First-principles data

We ran RPBE on r2SCAN+rVV10 geometries on one Zr atom on free-standing monolayer 1H-MoTe2 with one Mo vacancy (remark: not checked against measurements; a trap on the path costs more to leave; leaving the opening costs more) and found that its activation energy for penetration of the sheet from the site where it lands is 0.65 eV. We ran r2SCAN+rVV10 on free-standing defect-free h-BN monolayer with one Cr adatom, at 2% biaxial tensile strain (remark: not checked against measurements; assumes that the spin changes freely) and found that its activation energy for penetration of the sheet from the site where it lands is 5.59 eV. We ran rev-vdW-DF2 on r2SCAN+rVV10 geometries on one F atom on free-standing graphene with a divacancy rebuilt as three pentagons and three heptagons (remark: r2SCAN+rVV10 missed the one such barrier measured; bonds of the sheet break open; the atom probably desorbs more easily than it passes; partly strain, at r2SCAN+rVV10's lattice constant) and found that its barrier to cross the sheet from the site where it first adsorbs is 4.48 eV. We ran HSE06-D3(BJ) on r2SCAN+rVV10 geometries on one Se atom on free-standing graphene with a 21.8° tilt boundary of pentagons and heptagons (remark: r2SCAN+rVV10 missed the one such barrier measured; bonds of the sheet break open; the atom probably desorbs more easily than it passes; partly strain, at r2SCAN+rVV10's lattice constant) and found that its barrier to cross the sheet from the site where it first adsorbs is 7.25 eV. When one S guest atom on a free-standing graphene sheet with a one-ring, six-atom pore whose 6 pore-edge carbons each hold one H is calculated with r2SCAN+rVV10 (remark: r2SCAN+rVV10 missed the one such barrier measured; a trap on the path costs more to leave), the barrier to cross the sheet from the site where it first adsorbs is 1.21 eV. We ran rev-vdW-DF2 on r2SCAN+rVV10 geometries on Hf single atom + 2 V_Se2 (adjacent columns) in free-standing 1H-WSe2 monolayer (remark: not checked against measurements; leaving the opening costs more) and found that its activation energy for penetration of the sheet from the site where it lands is 1.63 eV. We ran rev-vdW-DF2 on r2SCAN+rVV10 geometries on one Ir atom on a free-standing 1H-WS2 sheet with an isolated W vacancy (remark: not checked against measurements; leaving the opening costs more) and found that its activation energy for penetration of the sheet from the site where it lands is 0.09 eV. We ran rev-vdW-DF2 on r2SCAN+rVV10 geometries on one Fe atom on suspended single-layer 1H-MoSe2 with a vacancy cluster of one Mo plus its six nearest-neighbour Se atoms (remark: not checked against measurements; the empty opening is metastable; a trap on the path costs more to leave; assumes that the spin changes freely; leaving the opening costs more) and found that its activation energy for penetration of the sheet from the site where it lands is 0.12 eV.